Simulation summary

Task: estimate the r2SCAN+U result for NiCoF4 (space group Cmmm) (at 600 K).
Answer: phonon frequency below which 50% of the heat is carried for a grain size of 100 nm 111 cm-1 and phonon frequency below which 90% of the heat is carried for a grain size of 100 nm 248 cm-1

Q: What does r2SCAN give for Ga2O3 (gallium oxide) (space group P6_3/mmc) (300 K)?
A: The phonon frequency below which 50% of the heat is carried for a grain size of 100 nm is 136 cm-1 and the phonon frequency below which 90% of the heat is carried for a grain size of 100 nm is 298 cm-1.

Q: What does r2SCAN give for Li2O (lithium oxide) (space group P4_2/mnm) (300 K)?
A: The phonon frequency below which 50% of the heat is carried for a grain size of 100 nm is 204 cm-1 and the phonon frequency below which 90% of the heat is carried for a grain size of 100 nm is 379 cm-1.

Task: estimate the r2SCAN+rVV10 result for AgSbS (space group Pnma) (300 K).
Answer: phonon frequency below which 50% of the heat is carried for a grain size of 100 nm 34 cm-1 and phonon frequency below which 90% of the heat is carried for a grain size of 100 nm 110 cm-1

Q: What does r2SCAN+rVV10 give for SnSrS2 (space group P2_1/c) (300 K)?
A: The phonon frequency below which 50% of the heat is carried for a grain size of 100 nm is 53 cm-1 and the phonon frequency below which 90% of the heat is carried for a grain size of 100 nm is 137 cm-1.

Task: estimate the r2SCAN result for GaSbO4 (space group Cmmm) (at 300 K).
Answer: phonon frequency below which 50% of the heat is carried for a grain size of 100 nm 146 cm-1 and phonon frequency below which 90% of the heat is carried for a grain size of 100 nm 314 cm-1

Q: What does r2SCAN+U give for pyroxene MnCaGe2O6 (300 K)?
A: The phonon frequency below which 50% of the heat is carried for a grain size of 100 nm is 86 cm-1 and the phonon frequency below which 90% of the heat is carried for a grain size of 100 nm is 245 cm-1.

Q: What does r2SCAN+rVV10 give for In4GeSb2Te (space group I-42m) (300 K)?
A: The phonon frequency below which 50% of the heat is carried for a grain size of 100 nm is 40 cm-1 and the phonon frequency below which 90% of the heat is carried for a grain size of 100 nm is 90 cm-1.

Q: What does r2SCAN give for Mg2SnO4 (space group Pbam) (at 600 K)?
A: The phonon frequency below which 50% of the heat is carried for a grain size of 100 nm is 124 cm-1 and the phonon frequency below which 90% of the heat is carried for a grain size of 100 nm is 382 cm-1.

Task: estimate the r2SCAN result for HfY2O5 (space group Pnma) (300 K).
Answer: phonon frequency below which 50% of the heat is carried for a grain size of 100 nm 80 cm-1 and phonon frequency below which 90% of the heat is carried for a grain size of 100 nm 202 cm-1

Q: What does r2SCAN+U give for MoCrF6 (space group R-3) (600 K)?
A: The phonon frequency below which 50% of the heat is carried for a grain size of 100 nm is 74 cm-1 and the phonon frequency below which 90% of the heat is carried for a grain size of 100 nm is 247 cm-1.

Q: What does r2SCAN give for SmKHP3O10 (space group P-1) (300 K)?
A: The phonon frequency below which 50% of the heat is carried for a grain size of 100 nm is 44 cm-1 and the phonon frequency below which 90% of the heat is carried for a grain size of 100 nm is 207 cm-1.

Task: estimate the r2SCAN+rVV10 result for PtS2 (platinum disulfide) (space group P6_3mc) (600 K).
Answer: phonon frequency below which 50% of the heat is carried for a grain size of 100 nm 91 cm-1 and phonon frequency below which 90% of the heat is carried for a grain size of 100 nm 143 cm-1

Q: What does r2SCAN give for Au2ZnO4 (space group I4_1/amd) (300 K)?
A: The phonon frequency below which 50% of the heat is carried for a grain size of 100 nm is 74 cm-1 and the phonon frequency below which 90% of the heat is carried for a grain size of 100 nm is 205 cm-1.

Q: What does r2SCAN+rVV10 give for ZrCu2Ba2Se5 (space group C2/m) (300 K)?
A: The phonon frequency below which 50% of the heat is carried for a grain size of 100 nm is 47 cm-1 and the phonon frequency below which 90% of the heat is carried for a grain size of 100 nm is 100 cm-1.

Task: estimate the r2SCAN result for Ga5AgS8 (space group P-42m) (300 K).
Answer: phonon frequency below which 50% of the heat is carried for a grain size of 100 nm 81 cm-1 and phonon frequency below which 90% of the heat is carried for a grain size of 100 nm 131 cm-1

Task: estimate the r2SCAN result for half-Heusler hafnium nickel tin (300 K).
Answer: phonon frequency below which 50% of the heat is carried for a grain size of 100 nm 91 cm-1 and phonon frequency below which 90% of the heat is carried for a grain size of 100 nm 158 cm-1

Q: What does r2SCAN+rVV10 give for Zn3TeSe2 (space group Cc) (300 K)?
A: The phonon frequency below which 50% of the heat is carried for a grain size of 100 nm is 53 cm-1 and the phonon frequency below which 90% of the heat is carried for a grain size of 100 nm is 108 cm-1.

Q: What does r2SCAN+rVV10 give for SnBa4Sb4 (space group P4_2/nmc) (300 K)?
A: The phonon frequency below which 50% of the heat is carried for a grain size of 100 nm is 34 cm-1 and the phonon frequency below which 90% of the heat is carried for a grain size of 100 nm is 75 cm-1.

Q: What does r2SCAN give for TiAl3-type InPd3 (space group I4/mmm) (600 K)?
A: The phonon frequency below which 50% of the heat is carried for a grain size of 100 nm is 94 cm-1 and the phonon frequency below which 90% of the heat is carried for a grain size of 100 nm is 150 cm-1.

Q: What does r2SCAN give for alpha-sodium molybdate (600 K)?
A: The phonon frequency below which 50% of the heat is carried for a grain size of 100 nm is 75 cm-1 and the phonon frequency below which 90% of the heat is carried for a grain size of 100 nm is 825 cm-1.

Task: estimate the r2SCAN result for Pr4K5Si4O16F (space group I-4) (300 K).
Answer: phonon frequency below which 50% of the heat is carried for a grain size of 100 nm 58 cm-1 and phonon frequency below which 90% of the heat is carried for a grain size of 100 nm 166 cm-1

Q: What does r2SCAN give for RbBaPO4 (rubidium barium phosphate) (space group Pnma) (300 K)?
A: The phonon frequency below which 50% of the heat is carried for a grain size of 100 nm is 50 cm-1 and the phonon frequency below which 90% of the heat is carried for a grain size of 100 nm is 181 cm-1.

Task: estimate the r2SCAN+rVV10 result for AgS2 (space group C2/m) (at 300 K).
Answer: phonon frequency below which 50% of the heat is carried for a grain size of 100 nm 50 cm-1 and phonon frequency below which 90% of the heat is carried for a grain size of 100 nm 88 cm-1

Q: What does r2SCAN+U give for NiSeO2 (space group P1) (300 K)?
A: The phonon frequency below which 50% of the heat is carried for a grain size of 100 nm is 53 cm-1 and the phonon frequency below which 90% of the heat is carried for a grain size of 100 nm is 150 cm-1.

Q: What does r2SCAN give for CuFe2Rh3S8 (space group R3m) (at 600 K)?
A: The phonon frequency below which 50% of the heat is carried for a grain size of 100 nm is 63 cm-1 and the phonon frequency below which 90% of the heat is carried for a grain size of 100 nm is 126 cm-1.

Task: estimate the r2SCAN+rVV10 result for Rb2Nb3Cl9 (space group C2/m) (at 600 K).
Answer: phonon frequency below which 50% of the heat is carried for a grain size of 100 nm 21 cm-1 and phonon frequency below which 90% of the heat is carried for a grain size of 100 nm 78 cm-1

Task: estimate the r2SCAN+rVV10 result for Al2CaBa2P4 (space group C2/m) (600 K).
Answer: phonon frequency below which 50% of the heat is carried for a grain size of 100 nm 64 cm-1 and phonon frequency below which 90% of the heat is carried for a grain size of 100 nm 217 cm-1

Q: What does r2SCAN+rVV10 give for ZrSeS2 (space group P2_1/m) (300 K)?
A: The phonon frequency below which 50% of the heat is carried for a grain size of 100 nm is 82 cm-1 and the phonon frequency below which 90% of the heat is carried for a grain size of 100 nm is 178 cm-1.

Task: estimate the r2SCAN+U result for Fe4CaBaO8 (space group P-31m) (300 K).
Answer: phonon frequency below which 50% of the heat is carried for a grain size of 100 nm 114 cm-1 and phonon frequency below which 90% of the heat is carried for a grain size of 100 nm 275 cm-1

Task: estimate the r2SCAN+rVV10 result for BaTe2 (space group I4/mcm) (at 300 K).
Answer: phonon frequency below which 50% of the heat is carried for a grain size of 100 nm 43 cm-1 and phonon frequency below which 90% of the heat is carried for a grain size of 100 nm 85 cm-1

Q: What does r2SCAN give for Ba2AlNbO6 (barium aluminum niobate) (space group Fm-3m) (600 K)?
A: The phonon frequency below which 50% of the heat is carried for a grain size of 100 nm is 99 cm-1 and the phonon frequency below which 90% of the heat is carried for a grain size of 100 nm is 343 cm-1.